{"compound": "tetragonal hafnium silicate (HfSiO4)", "space_group": "I4_1/amd, tetragonal", "system": "+1.5% uniaxial strain along [001], other dimensions held", "method": "r²SCAN", "energy relative to the unstrained cell [meV/atom]": 3.652, "uniaxial stress, positive in tension [GPa]": 7.103}
{"compound": "NaCuC2", "space_group": "P4/mmm", "system": "-0.5% uniaxial strain along [100]", "method": "rev-vdW-DF2", "energy relative to the unstrained cell [meV/atom]": 0.091, "uniaxial stress, positive in tension [GPa]": -0.210}
{"compound": "cooperite (platinum(II) sulfide)", "system": "+2% uniaxial strain along [100]", "method": "GFN1-xTB (tight binding)", "energy relative to the unstrained cell [meV/atom]": 1.392, "uniaxial stress, positive in tension [GPa]": 1.215}
{"compound": "trigonal Na2LiRhH6", "space_group": "P-3m1, trigonal", "system": "+1.6% biaxial strain in the (0001) plane, other dimensions held", "method": "PET-MAD-S 1.6 (machine-learned potential)", "energy relative to the unstrained cell [meV/atom]": 1.101, "mean in-plane stress, positive in tension [GPa]": 0.898}
{"compound": "CuAlCOCl4", "space_group": "P-1", "system": "+1% uniaxial strain along [100], other dimensions held", "method": "rVV10", "energy relative to the unstrained cell [meV/atom]": 0.152, "uniaxial stress, positive in tension [GPa]": 0.205}
{"compound": "B20 PtAl", "system": "+3.6% uniaxial strain along [111]", "method": "MACE-MPA-0 (machine-learned potential)", "energy relative to the unstrained cell [meV/atom]": 9.613, "uniaxial stress, positive in tension [GPa]": 5.599}
{"compound": "hexagonal Mn2Ge", "space_group": "P6_3/mmc, hexagonal", "system": "-1% biaxial strain in the (0001) plane", "method": "SevenNet-0 (machine-learned potential)", "energy relative to the unstrained cell [meV/atom]": 1.980, "mean in-plane stress, positive in tension [GPa]": -2.516}
{"compound": "monoclinic Au2AsPO8", "space_group": "C2, monoclinic", "system": "+1.2% uniaxial strain along [010]", "method": "PBEsol", "energy relative to the unstrained cell [meV/atom]": 0.044, "uniaxial stress, positive in tension [GPa]": 0.084}